Simulation summary

intermediate of the gas-phase silylation Rh(C2H4)2Cp + SiH4 → Rh(C2H4)2(SiH3) + CpH, on the singlet surface, with no reacting bonds present except the existing Rh–C and the new Rh–Si / r2SCAN-D4//ωB97X-D3(BJ) (remark: not checked against measurements) / enthalpy relative to the separated reactants at 298 K: 67.8 kJ/mol
the product complex of the gas-phase protolysis GaF3 + HI → GaF2I + HF, singlet / PBE0-D3(BJ)//ωB97X-D3(BJ) (remark: not checked against measurements) / enthalpy relative to the separated reactants at 298 K: -100.2 kJ/mol
reactant complex (RC) of the protolysis BCl3(g) + HCOOH(g) → BCl2OCHO(g) + HCl(g), S = 0 / r2SCAN-D4//ωB97X-D3(BJ) (remark: not checked against measurements) / enthalpy relative to the separated reactants at 298 K: -41.9 kJ/mol
product complex for the gas-phase ligand-exchange reaction MoOF4 + AlCl3 → MoOClF3 + AlCl2F, S = 0 / ωB97M-V//ωB97X-D3(BJ) (ωB97X-V for some structures) (remark: not checked against measurements) / enthalpy relative to the separated reactants at 298 K: -131.6 kJ/mol
intermediate of the gas-phase reaction MoO2Br2 + SiH3OSiOSiH3 → MoO2(SiBr(OSiH3)2)Br, singlet, with both the old and the new bonds; second reactant: a molecular model of a twofold Si, which is a silylene; surface modeled: silica / PW6B95-D3(BJ)//ωB97X-D3(BJ) (remark: not checked against measurements) / enthalpy relative to the separated reactants at 298 K: -113.5 kJ/mol
reactant complex for gas-phase oxidative addition of H2O to RhCl(CO) to give RhH(OH)Cl(CO), triplet multiplicity / PBE0-D3(BJ)//ωB97X-D3(BJ) (remark: not checked against measurements) / enthalpy relative to the separated reactants at 298 K: -54.7 kJ/mol
reactant complex of the gas-phase ligand exchange CuCl + Al(N(CH3)2)3 → Cu(N(CH3)2) + Al(N(CH3)2)2Cl, S = 0 / ωB97M-V//ωB97X-D3(BJ) (remark: not checked against measurements) / enthalpy relative to the separated reactants at 298 K: -161.3 kJ/mol
product complex of the gas-phase reaction Al(CH3CH(CH3)O)(CH3)2 + SiCl(OSiH3)3 → Al(CH3)2Cl + Si(OSiH3)3(OCH(CH3)2), singlet; second reactant: a molecular model of a chloride; surface modeled: silica / ωB97M-V//ωB97X-D3(BJ) (remark: not checked against measurements) / enthalpy relative to the separated reactants at 298 K: -152.7 kJ/mol
intermediate of the gas-phase ligand exchange MoO2Cl2 + Al(N(CH3)2)3 → MoO2(N(CH3)2)Cl + Al(N(CH3)2)2Cl, singlet, both breaking and forming bonds present / PBE0-D3(BJ)//ωB97X-D3(BJ) (remark: not checked against measurements) / enthalpy relative to the separated reactants at 298 K: -136.7 kJ/mol
reactant complex of the gas-phase reaction Al(CH3CH(CH3)O)(CH3)2 + Si(OH)(OSiH3)3 → Al(CH3CH(CH3)O)(CH3)(OH) + Si(CH3)(OSiH3)3, singlet; second reactant: a molecular model of a lone silanol; surface modeled: silica / PW6B95-D3(BJ)//ωB97X-D3(BJ) (remark: not checked against measurements) / enthalpy relative to the separated reactants at 298 K: -99.8 kJ/mol
reactant-side complex along the gas-phase abstraction path from BBr3 + SiH3 to BBr2 + SiH3Br, spin-1/2 state / PW6B95-D3(BJ)//ωB97X-D3(BJ) (remark: not checked against measurements) / enthalpy relative to the separated reactants at 298 K: -60.0 kJ/mol
intermediate formed when RhCl(PF3)2 undergoes gas-phase ligand exchange with AlH3 to yield RhH(PF3)2 and AlH2Cl, singlet, both breaking and forming bonds present / PW6B95-D3(BJ)//ωB97X-D3(BJ) (remark: not checked against measurements) / enthalpy relative to the separated reactants at 298 K: -239.8 kJ/mol
reactant complex of the gas-phase abstraction TiCpCl3 + CH3 → TiCpCl2 + CH3Cl, spin-1/2 state / PW6B95-D3(BJ)//ωB97X-D3(BJ) (remark: not checked against measurements) / enthalpy relative to the separated reactants at 298 K: -6.9 kJ/mol
reactant complex for gas-phase abstraction from MoBr4 by atomic hydrogen to give MoBr3 and HBr, quartet state / ωB97M-V//ωB97X-D3(BJ) (remark: not checked against measurements) / enthalpy relative to the separated reactants at 298 K: -31.4 kJ/mol
intermediate formed when ZrCl4 undergoes gas-phase ligand exchange with AlH(CH3)2 to yield ZrHCl3 and Al(CH3)2Cl, singlet, both breaking and forming bonds present / ωB97M-V//ωB97X-D3(BJ) (remark: not checked against measurements) / enthalpy relative to the separated reactants at 298 K: -94.2 kJ/mol
intermediate formed when AlF3 undergoes gas-phase ligand exchange with BCl3 to yield AlClF2 and BCl2F, singlet, both breaking and forming bonds present / ωB97M-V//ωB97X-D3(BJ) (remark: not checked against measurements) / enthalpy relative to the separated reactants at 298 K: -71.0 kJ/mol
product complex of the gas-phase reaction Mo(N(CH3)2)4 + SiH3NHSiH3 → Mo(N(SiH3)2)(N(CH3)2)3 + HN(CH3)2, singlet; second reactant: a molecular model of an imide bridge; surface modeled: silicon nitride / ωB97M-V//ωB97X-D3(BJ) (remark: not checked against measurements) / enthalpy relative to the separated reactants at 298 K: -31.3 kJ/mol
gas-phase MoOCl3 + SiH2 → MoO(SiH2Cl)Cl2 insertion intermediate, doublet, with both the old and the new bonds / ωB97M-V//ωB97X-D3(BJ) (remark: not checked against measurements) / enthalpy relative to the separated reactants at 298 K: -219.2 kJ/mol
reactant complex of the gas-phase reaction Hf(CH3O)3Cp + SiH(OSiH3)3 → Hf(Si(OSiH3)3)(CH3O)2Cp + CH3OH, singlet; second reactant: a molecular model of a hydride; surface modeled: silica / r2SCAN-D4//ωB97X-D3(BJ) (remark: not checked against measurements) / enthalpy relative to the separated reactants at 298 K: -47.2 kJ/mol
the reactant complex of the gas-phase oxidative addition Ir(MeCp) + SiH2Cl2 → IrH(SiHCl2)(MeCp), triplet / r2SCAN-D4//ωB97X-D3(BJ) (remark: not checked against measurements; strong spin-orbit coupling is left out) / enthalpy relative to the separated reactants at 298 K: -121.2 kJ/mol
intermediate of the gas-phase ligand exchange Nb((CH3)3CN)(N(CH3)2)3 + BH3 → NbH((CH3)3CN)(N(CH3)2)2 + BH2N(CH3)2, singlet, both breaking and forming bonds present / ωB97M-V//ωB97X-D3(BJ) (remark: not checked against measurements) / enthalpy relative to the separated reactants at 298 K: -193.4 kJ/mol
product complex of the gas-phase reaction Zr(N(CH3)2)4 + SiH3OH → Zr(N(CH3)2)3(OSiH3) + HN(CH3)2, singlet; second reactant: a molecular model of a lone silanol, in its smallest model; surface modeled: silica / r2SCAN-D4//ωB97X-D3(BJ) (remark: not checked against measurements) / enthalpy relative to the separated reactants at 298 K: -151.9 kJ/mol
the product complex of the gas-phase silylation TaCl5 + Si2Cl6 → Ta(SiCl3)Cl4 + SiCl4, singlet / ωB97M-V//ωB97X-D3(BJ) (remark: not checked against measurements) / enthalpy relative to the separated reactants at 298 K: 3.3 kJ/mol
product complex for the gas-phase ligand-exchange reaction Zn(CH3)2 + AlCl3 → Zn(CH3)Cl + Al(CH3)Cl2, S = 0 / ωB97M-V//ωB97X-D3(BJ) (remark: not checked against measurements) / enthalpy relative to the separated reactants at 298 K: -126.4 kJ/mol